{"compound": "Sn2Pt5", "space_group": "P4/mmm", "method": "PET-OMat-S (machine-learned potential)", "average volume per atom [Å3/atom]": 18.0}